Simulation summary

Task: estimate the r2SCAN, of the electrons alone, at long wavelengths result for PbICl (lead chloride iodide) (P6̄2m).
Answer: birefringence 0.082 and refractive index 2.642